Calculations on He trapped at a vacancy of Co in CoSi2 in Fm-3m (He next to 8 Si and 5 Co) with RPBE on rescaled r²SCAN geometries (remark: not checked against measurements; a site further from the vacancy may bind it more) yield a ZPE-uncorrected E_bind(He_i–vacancy) with attraction taken as positive of -0.05 eV and a He–vacancy binding energy (relative to interstitial He, positive for attraction, with r2SCAN ZPE correction) of -0.05 eV.
With r²SCAN ΔSCF on HSE06 geometries, we obtain for an O atom (bonded to 3 Al at 1.73 to 1.93 Å; 2.2 Å from the defect's centre; 2.3 Å into the amorphous Al2O3 from the interface) at an O vacancy (charge +2; 0.4 Å into the amorphous Al2O3 from the interface) in a stack of a-Al2O3 on a-InGaZnO4 (remark: atoms' shifts narrowly missed their lab check; one small model of the interface; includes a wider rearrangement of the stack; an unsure alignment; atoms move off their sites) an O 1s binding energy shift relative to the average inside the defect-free amorphous Al2O3 of 0.65 eV.
Calculations on interstitial F in amorphous Ga-Zn oxide (Ga:Zn = 1:2) (at a site where it rests at charge -1 as a fluoride ion, with F bonded to Zn at 1.91 Å, Zn at 2.11 Å, Zn at 2.32 Å, Fermi level at the conduction band minimum, against ½F2) with r2SCAN (remark: a learned potential made the glass; not checked against measurements; one site in one model) yield a formation energy at charge -1 of -3.81 eV.
With LAK on r²SCAN geometries, we obtain for an In atom (neighbours O at 2.07, 2.15, 2.18, 2.22, 2.23 and 2.33 Å; nearest metal Zn at 2.99 Å; 4.77 Å from the defect) at an O vacancy holding one H (charge 0; as H on metal; the missing O was bonded to 2 In and 2 Zn; nearest metals In at 2.0 Å, Zn at 2.1 Å, In at 2.2 Å, Zn at 2.2 Å and Zn at 3.5 Å) in In-Ga-Zn oxide (amorphous, 1:1:2 metal atomic ratio) (remark: not checked against measurements; a learned potential made the glass; the isotropic part lacks core polarization; this form is never the stable one in HSE06) an A_iso(¹¹⁵In) of 54.1 MHz, a ¹¹⁵In hyperfine interaction along the principal axis of weakest coupling of 53.4 MHz, a principal ¹¹⁵In hyperfine coupling constant of intermediate magnitude of 53.9 MHz and a ¹¹⁵In HFCC (largest-magnitude principal component) of 55.0 MHz.
Calculations on the wet-chemical oxidation of silicon by an aqueous HCl/H2O2 mixture as modeled at the Si-Si bond of the SiH2(SiH3)-SiH3 cluster (3 further explicit waters, etchant at 1 mol/L, its parts already together, one-step oxidation) with r²SCAN-D4/SMD//B3LYP-D4 (remark: this method missed its lab check; the change with temperature is unreliable; another saddle is lower in this method) yield a per-bond log10 TST rate (rate in s⁻¹) for 1 M preassociated etchant at T = 80 °C of -3.5.
With r2SCAN, we obtain for an O atom (neighbours Ga at 1.97 Å (which has 5 O), In at 2.08 Å (5 O), In at 2.14 Å (5 O), In at 2.33 Å (7 O); 3.69 Å from the defect) at interstitial H (charge -1; as H on metal; nearest metals Ga at 1.8 Å, In at 1.9 Å, In at 3.0 Å, In at 3.6 Å and In at 3.7 Å) in amorphous In-Ga mixed oxide with a molar In-to-Ga ratio of 1:1 (remark: not checked against measurements; a learned potential made the glass; usually not the lowest form at this charge; includes a lasting rearrangement of the glass; without the cell's charged background, about 0.2 eV higher per unit of positive charge; with the core hole its sign may differ) an O 1s binding energy shift without final-state effects, relative to the O average in the defect-free film of -0.59 eV and an initial-state contribution to the O 1s binding energy shift, referenced to the same atom with no defect present of -0.65 eV.
With RPBE on rescaled r²SCAN geometries, we obtain for a free-standing 1.65 nm thick (101) film of Pt2Si in I4/mmm (15 atomic layers, both faces Pt-terminated and cut 0.82 Å above the next Si layer, 300 K, current along [1-1-1]) (remark: not checked against measurements) a ballistic-limit G/W (chemical potential shift Δμ = -0.2 eV) of 10.6 G₀/nm, a ballistic-limit G/W (chemical potential shift Δμ = -0.1 eV) of 10.9 G₀/nm, a ballistic-limit G/W (chemical potential shift Δμ = +0.1 eV) of 10.7 G₀/nm and a ballistic-limit G/W (chemical potential shift Δμ = +0.2 eV) of 10.5 G₀/nm.
With LAK ΔSCF on r²SCAN geometries, we obtain for a Zn atom (with a share of the trapped electrons; neighbours O at 1.92 and 1.99 Å; nearest metal Zn at 2.43 Å; 4.69 Å from the defect) at interstitial H (charge -1; as a hydroxyl; nearest metals Zn at 2.5 Å, Zn at 2.5 Å, In at 2.7 Å, In at 2.9 Å and Zn at 3.0 Å) in amorphous In-Zn oxide (In:Zn = 1:2) (remark: not checked against measurements; a learned potential made the glass; it may ionize in a larger cell; metals trap two of the electrons, and in HSE06 such forms are almost never as stable as charge +1; includes a lasting rearrangement of the glass; without the cell's charged background, about 0.2 eV higher per unit of positive charge) a Zn 2p core-level binding energy shift relative to the Zn average in the defect-free film of 0.35 eV.
Calculations on a surface W atom (bonded to 10 W, and to Ti of the adsorbate; level with the adsorbate-free surface's top heavy atom; one of 2 alike) beside the adsorbed product of the step Ti(NMe2)3* → Ti(NMe2)2* + NMe2* (earlier: Ti(NMe2)4 dissociates at its bond to NMe2) on clean (110) surface of tungsten (coverage 0.88 per nm²) with r²SCAN+rVV10 (remark: the product may have lower forms) yield a min. W-W bond distance of 2.68 Å, a longest W–W bond length of 3.19 Å and a W–Ti bond length to the adsorbate of 2.63 Å.
Calculations on ZrO2 (polar orthorhombic, Pca2_1) co-doped with La on 6.25% and Sc on 6.25% of cation sites, with charge-compensating vacancies on 3.12% of the O sublattice (stress-free, one quasi-random Zr28La2Sc2O62 cell) with r²SCAN+rVV10 (remark: not checked against measurements; a more distorted form of the stress-free polar phase is lower) yield a Hill-averaged bulk modulus of 197 GPa and a G_VRH of 89 GPa.
With PBEsol on r²SCAN geometries, we obtain for K_Hf in a-Hf41Si11N48 (mean over sites) (remark: not checked against measurements; a learned potential made the glass; some hops differ from the host atom's; sites were chosen for an easy hop of the host's atom) a binding energy to a neighboring Hf vacancy (positive = attractive) of 0.42 eV.
With r²SCAN+rVV10 on rescaled r²SCAN geometries, we obtain for diffusion of interstitial H in NbB2 in P6/mmm (remark: not checked against measurements; the real crystal is probably full of vacancies, unlike this ideal one) an Em in the (001) plane (w/o ZPE) of 0.39 eV and an Em in the (001) plane (incl. r2SCAN ZPE) of 0.37 eV.
With HSE06 on r²SCAN geometries, we obtain for a Zn atom (bonded to 4 O; 2.60 Å from the defect) at interstitial H (charge -1; as a hydroxyl; nearest metals Ga at 2.5 Å, Zn at 2.6 Å, Zn at 2.6 Å, Zn at 2.9 Å and Ga at 2.9 Å) in In-Ga-Zn oxide (amorphous, 1:1:4 metal atomic ratio) (remark: such values missed their lab check; a learned potential made the glass; it may ionize in a larger cell; metals trap two of the electrons, and in HSE06 such forms are almost never as stable as charge +1) a ⁶⁷Zn quadrupolar coupling constant C_Q of 27.2 MHz.
With rev-vdW-DF2//r²SCAN+rVV10, we obtain for the reaction H2O(g) → O(surface) + H2(g) on initially bare cubic TaN(100), after adsorbing 7.8 O per nm² (0.77 nm² cell) (remark: not checked against measurements; a rebuilt layer, which a real surface needn't reach; r2SCAN+rVV10's magnetism here may be an artefact; the starting surface has a lower form) an average ΔE of reaction over the coverage range from zero to the present coverage of -1.71 eV.
Calculations on a Ta-on-Zr substitution in zircon-type ZrSiO4 with HSE06 (remark: this method missed its lab check) yield an upper limit of the stable charge-state range of 1 e.
With r²SCAN on r²SCAN+rVV10 geometries, we obtain for the reaction Si-O + H2S → Si-SH + H-O of one molecule with one Si-O bond in amorphous Si2N2O (at one 1.61 Å bond picked as typical, with the attacked Si bonded to 1 O and 3 N, and the leaving O to 2 Si at an angle of 163° to the bond) (remark: barely checked against measurements; a learned potential made the glass; other bonds change too; probably about 0.2 eV too low, to judge by coupled cluster on molecules; the highest of 2 saddles; a higher saddle may lie on the way) a transition state energy ETS (referenced to the free gas and pristine glass) of 3.86 eV.
With r2SCAN, we obtain for an O atom (bonded to 3 In; 3.58 Å from the defect) at an O vacancy holding two H (charge 0; as two H on metals; the missing O was bonded to 3 In; nearest metals In at 2.2 Å, In at 2.3 Å, In at 2.4 Å, In at 3.2 Å and In at 3.2 Å) in am-In2O3 (remark: such values missed their lab check; a learned potential made the glass) a ¹⁷O quadrupole coupling constant (C_Q) of 4.70 MHz and a quadrupole asymmetry parameter η of 0.36.
Calculations on Mo at the Ru(0001)/N-terminated WC-type TaN(0001) coincidence interface (substituting on the most open Ru site, one solute atom per 1.01 nm², matched at 16:13 surface cells, rotated by 13.9°, TaN strained by 2.2% and 2.2%) with r2SCAN (remark: not checked against measurements; an idealized interface, with no sites tried inside the TaN) yield an impurity segregation energy with respect to the substitutional position in bulk Ru (negative = attractive) of -0.26 eV.
Calculations on a Ge-on-Al substitution in ordered Ga0.875Al0.125As in F-43m (an ordered alloy, with the pure elements as reservoirs) with r²SCAN with HSE06 band edges (remark: not checked against measurements) yield a formation energy with the Fermi level at midgap of 1.46 eV and a q minimizing the formation energy E_f(q) at EF = Eg/2 above the VBM of 1 e.
With PBEsol, we obtain for Zn at the Rh(111)/TiN(111) coincidence interface with N-terminated TiN (one solute atom per 1.00 nm², matched at 16:13 surface cells, rotated by 13.9°, TiN strained by -0.4% and -0.4%) (remark: not checked against measurements; an idealized interface, with no sites tried inside the TiN) a segregation energy at the most stable site, relative to a substitutional site in bulk Rh (negative = favorable segregation) of -0.39 eV.
With r2SCAN, we obtain for V migration by the interstitial mechanism in W2C in P-31m a net Bader charge of the V atom in the transition state of 0.77 e, a magnetic moment of V at the transition state of 0 μ_B, a relaxation volume at the saddle point of 15.4 Å³, a shortest V–C separation in the transition-state geometry of 2.13 Å and a shortest V–W separation in the transition-state geometry of 2.32 Å.
Calculations on an O atom (bonded to 3 In; 3.86 Å from the defect) at interstitial H (charge +1; as a hydroxyl; nearest metals In at 2.5 Å, Ga at 2.6 Å, In at 2.7 Å, In at 2.7 Å and In at 2.7 Å) in In-Ga-Zn oxide (amorphous, 3:1:1 metal atomic ratio) with r2SCAN (remark: such values missed their lab check; a learned potential made the glass) yield a ¹⁷O quadrupole coupling constant (C_Q) of 5.35 MHz and a quadrupole asymmetry parameter η of 0.36.
Calculations on a pair made of an Al-on-Y substitution and a N-on-O substitution in cubic Y2O3 (charge -1, on the Y site with 6 O at 2.25 to 2.33 Å, atom: N with 1 Al at 1.91 Å and 3 Y at 2.32 to 2.38 Å, part of the defect) with r2SCAN yield a ground-state q_Bader(N) of -2.07 e.
With transition-state theory on HSE06-D3(BJ)//r²SCAN+rVV10 with a ωB97M-V cluster correction, we obtain for the reaction N-SiH2Me* + NH3 → N-SiHMe(NH2)* + H2 (co-reactant's ligand exchange; following N-H* + SiH3Me → N-SiH2Me* + H2; the grafted Si is bonded to one NH of the surface) on β-Si3N4(0001) with 6.0 NH2 and 6.0 NH per nm² (1.50 nm² cell) (remark: r2SCAN+rVV10 missed its lab check on barriers) a log10 of the barrier-crossing rate in s⁻¹ per vacant site from the gas phase at 100 °C and 1 Torr of -17.7, a log10 of the barrier-crossing rate in s⁻¹ per vacant site from the gas phase at 200 °C and 1 Torr of -13.6, a log10 of the barrier-crossing rate in s⁻¹ per vacant site from the gas phase at 300 °C and 1 Torr of -11.0, a log10 of the barrier-crossing rate in s⁻¹ per vacant site from the gas phase at 400 °C and 1 Torr of -9.1, a log10 of the rate constant (s⁻¹) for reaction from the adsorbed state at 100 °C of -10.6 and a log10 of the rate constant (s⁻¹) for reaction from the adsorbed state at 200 °C of -5.9.